Simulation summary

crystal & symmetry & functional & remark & formation energy [eV/atom] \\
\hline
cubic SnLi3 & Fm-3m & TM & - & -0.41 \\
monoclinic OsHf2Si2 & C2/m & SOGGA & doubtful: it includes the strain energy of another functional's geometry & -0.89 \\